formula & symmetry & theory & result \\
\hline
RbCoNpS$_{3}$ & P2$_{1}$/m, no. 11 & r2SCAN+rVV10 & nearest-neighbour bond length d(Co–S) 2.28 angstrom; nearest-neighbour bond length d(Np–S) 2.69 angstrom; nearest-neighbour bond length d(Rb–S) 3.34 angstrom \\
Pd$_{3}$Te$_{2}$Se$_{2}$ & C2/m, no. 12 & r2SCAN & nearest-neighbour bond length d(Pd–Se) 2.50 angstrom; nearest-neighbour bond length d(Pd–Te) 2.67 angstrom \\
Rb3KFe2O8 & P-3m1 & r2SCAN+U & nearest-neighbour bond length d(Fe–O) 1.62 angstrom; nearest-neighbour bond length d(K–O) 2.59 angstrom; nearest-neighbour bond length d(Rb–O) 2.74 angstrom \\
Ru$_{2}$Ir$_{3}$ & C2/c, no. 15 & r2SCAN & d$_{NN}$(Ir–Ir) 2.66 angstrom; nearest-neighbour bond length d(Ru–Ir) 2.67 angstrom \\
MgInAlO4 & P4122 & r2SCAN & nearest-neighbour bond length d(Al–O) 1.90 angstrom; nearest-neighbour bond length d(In–O) 2.04 angstrom; nearest-neighbour bond length d(Mg–O) 2.06 angstrom \\
Y$_{3}$NiRh$_{2}$ & P$\bar{3}$m1, no. 164 & r2SCAN & nearest-neighbour bond length d(Y–Ni) 2.93 angstrom; nearest-neighbour bond length d(Y–Rh) 2.93 angstrom \\
Ba$_{3}$Ag$_{2}$P$_{4}$ & C2/m, no. 12 & r2SCAN+rVV10 & d$_{NN}$(P–P) 2.29 angstrom; nearest-neighbour bond length d(Ag–P) 2.51 angstrom; nearest-neighbour bond length d(Ba–P) 3.17 angstrom \\
Eu$_{3}$Rh$_{2}$B$_{2}$N$_{3}$ & I4/mmm, no. 139 & r2SCAN & nearest-neighbour bond length d(B–N) 1.42 angstrom; nearest-neighbour bond length d(Rh–B) 2.21 angstrom; nearest-neighbour bond length d(Eu–N) 2.46 angstrom \\